Simulation summary

DD-PBE0 on HSE06 geometries run on sinoite (disilicon dinitride oxide), substitutional Sc on the Si site (Sc_Si), charge +1, spin 1, about C1 symmetry, nucleus: Sc with 1 O at 1.85 Å and 4 N at 1.97 to 2.87 Å, part of the defect, 2.17 Å from the atom with the most spin (remark: not checked against measurements; the sign means little, as η is near 1) finished: ⁴⁵Sc quadrupolar coupling constant C_Q = 50.4 MHz